Ga₂Zn₂O₅ (R3m), hole-type charge carriers | HSE06+SOC | Seebeck coefficient at 300 K (doping 1e+18 per cm³): 719 μV/K | Seebeck coefficient at 300 K (doping 1e+19 per cm³): 521 μV/K | Seebeck coefficient at 300 K (doping 1e+20 per cm³): 324 μV/K | Seebeck coefficient at 300 K (doping 1e+21 per cm³): 131 μV/K